Calculated properties

| compound | symmetry | case | theory | remark | result | expt. |
|---|---|---|---|---|---|---|
| Y-Ru-Ga compound YRuGa₅ | P4/mmm, no. 123 | Co_Ru defect, 1 in 4 | PBEsol | - | substitutional energy 0.0 eV | - |
| Ti₂MoGe₂Si₄ | C222, no. 21 | - | HSEsol | - | N(E) within ~0.2 eV of EF 0.231 states/eV per atom | - |
| rutile VO2 | P42/mnm | Ru substituting for V, 25% Ru | WC | - | N(E) within ~0.4 eV of EF 0.575 states/eV per atom; spin polarization around the Fermi energy 41.65 %; total magnetic moment per cell 0.995 μB; largest on-site spin moment 0.586 μB | - |
| SrCuZn2Ga | Imm2 | - | HSE06 | - | N(E) within ~0.2 eV of EF 0.426 states/eV per atom | - |
| ScGa4Al3N8 | Cm | neutral Ga vacancy (site 4 of 4), 32-atom cell | HSE06 | - | mean outward NN displacement Δr around the defect 0.148 angstrom; largest displacement of a host atom 0.162 angstrom | - |
| cobalt chromium oxide (CoCrO₄) | Cmcm, no. 63 | (110) surface plane, 4.5 Å film | r2SCAN | - | largest on-site spin moment 2.612 μB | - |
| Ba-Pd-Ga compound BaPd₅Ga₂ | Immm, no. 71 | - | SOGGA | - | N(E) within ~0.2 eV of EF 0.304 states/eV per atom | - |
| silver chloride (AgCl) | R3m, no. 160 | neutral Va_Cl defect (site 1 of 3), 24-atom cell | GFN1-xTB (tight binding) | - | theoretical largest gap near EF 1.698 eV; theoretical HOMO-LUMO gap 0.000 eV | undoped AgCl (rock-salt, Fm-3m): band gap 3.2 eV (300 K, indirect) |
| Mg3PdCu | Cmcm | neutral Cu-on-Mg antisite (site 2 of 3), 30-atom cell, from the pure elements | r2SCAN | - | energy of formation 0.7 eV | - |
| hafnium lead carbide (Hf₂PbC) | P6₃/mmc, no. 194 | (11-20) surface plane, 6.7 Å film | EV93 | - | N(E) within ~0.2 eV of EF 0.576 states/eV per atom | - |
| MgAl₂Se₂S₂ | C2, no. 5 | - | SCAN | doubtful: it includes the strain energy of another functional's geometry | formation energy from the elements -1.3 eV atom⁻¹ | - |
| GaAl₄PAs₄ | Imm2, no. 44 | (100) surface plane, 6.0 Å film | HSE12s+SOC | doubtful: it includes the strain energy of another functional's geometry | specific surface energy 0.9 J/m^2 | - |